compound & symmetry & case & theory & result \\
\hline
CaPS3 & R-3 & sheet, 1 layer & DFT (LDA) & calculated E$_{g}$ (direct) 2.703 eV \\
α-PbO2-type GeO$_{2}$ & Pbcn & Pb$_\text{Ge}$ defect, 1 in 8 & DFT (r2SCAN) & energy of substitution 3.6 eV \\